r²SCAN run on normal As–As bond plus one extra F atom near the interface of Al₂O₃ with As-terminated GaAs(001), interface 1 (Al₂O₃ on the upper As-terminated GaAs(001) face), 1.0 Å into the GaAs (remark: one site in one model; the passivant doesn't stay bonded at the defect; the defect moves or rebonds away from this site; includes a wider rearrangement of the stack; not checked against measurements) finished: F binding energy (positive if bound) relative to interstitial F 8.9 Å into GaAs, Fermi level at the GaAs VBM = 2.29 eV, E_bind(F) w.r.t. F_i 8.9 Å into GaAs, positive if bound, EF = E_midgap of GaAs = 2.29 eV, dissociation energy to interstitial F 8.9 Å inside the GaAs, Fermi level at the bottom of the GaAs conduction band = 2.29 eV